With EAM (force field), we obtain for Ni2Co4MoTa (Amm2) a B0 of 146 GPa. Calculations on ordered Ga0.5Al0.5Sb (R3m) with DFT-PBE yield a B0 of 47 GPa. Calculations on MoHfCSi (R3m) with PET-OMat-S (machine-learned potential) yield a B0 of 178 GPa. Calculations on Ti2CuLaO6 (P4/mmm) with DFT-PBE yield a B0 of 185 GPa.